Simulation summary

Within r²SCAN, a dilute Ir solute in Hf5ZrN6 in C2/m is found to have a Zr-site substitutional solution enthalpy of Ir of 2.48 eV, an E_sol(Ir_Zr) at the solubility limit of 2.92 eV and an Ir_Zr defect relaxation volume ΔV_rel of 5.3 Å^3.